First-principles data

When Sc5Ag3 [P4/mmm, tetragonal] is calculated with DFT-r2SCAN, the shear elastic modulus is 35 GPa and the modulus of elasticity is 91 GPa.
When BaGa2Te4 [I422, tetragonal] is calculated with DFT-HSE06, the calculated direct band gap is 1.58 eV, the calculated band gap with SOC is 0.99 eV, the mass density is 5.24 g/cm^3 and the decomposition energy ΔE_d (compound minus competing phases) is 9 meV atom⁻¹.
We ran r²SCAN+U on zinc at an interstitial site in La18Ni12O41 [Cm, monoclinic] (remark: may include the filling of a band) and found that its interstitial zinc binding energy is -1.12 eV and its insertion voltage for a single Zn atom is -0.56 V.
When NaTiO(BO3) [Pnma] is calculated with DFT-r2SCAN (remark: with most of the surface rearranged), the average surface energy of the equilibrium crystal shape is 0.403 J/m², the surface area fraction of the dominant form on the equilibrium crystal shape is 93 %, the flatness of the Wulff construction is 1.76, the elongation of the Wulff polyhedron is 1.3, the sphericity of the equilibrium crystal shape is 0.78 and the E_f of a 5 nm nanoparticle is -2.710 eV/atom.
We ran DFT-HSE06 on Sb4SiTe7 [P-3m1, trigonal] and found that its calculated band-gap energy is 0.49 eV.
We ran TASK on CuInAl4S8 [R3m, rhombohedral] and found that its calculated offset of the lowest direct gap above the band gap from the TASK meta-GGA is 0.00 eV.
When the (221) Pd4Ge surface [P-1, triclinic] is calculated with RPBE, the E_vac − E_F is 4.75 eV.
When Ca8Ti15SiO40 [Cm, monoclinic] is calculated with r²SCANh, the volume is 12.6 Å³/atom.
In experiments on HgSe (cubic, F-43m), the formation enthalpy is -59 kJ/mol. We ran DFT-r2SCAN on cinnabar-type mercury(II) selenide and found that its E_form is -0.26 eV/atom.
We ran PBE0 on La4RuSi5O18 [P1, triclinic] and found that its volume is 14.2 Å³/atom.
We ran DFT-r2SCAN on the (112) Ag2Au2In surface [C2/c, monoclinic] and found that its E_vac − E_F is 4.58 eV.
We ran DFT-r2SCAN on Y6Bi17VO36 [P1, triclinic] and found that its shear elastic modulus is 26 GPa and its modulus of elasticity is 68 GPa.
When Sc3InS6 [Fdd2] is calculated with r²SCAN+rVV10, the bulk elastic modulus is 61 GPa.
We ran DFT-r2SCAN on VZnAl2 [P4/mmm] and found that its E_form is -0.22 eV/atom.
When beryllium at an interstitial site in Cu2ZrSn [P63/mmc, hexagonal] is calculated with DFT-r2SCAN, the interstitial beryllium binding energy is -1.52 eV, the partial atomic volume of a single added Be atom is 9.5 Å^3 and the ΔM_tot of the cell on adding one Be atom is 0.00 μB.
When the (10-1) BaBS3 surface [P21/c, monoclinic] is calculated with r²SCAN+rVV10, the surface energy σ is 0.52 J/m².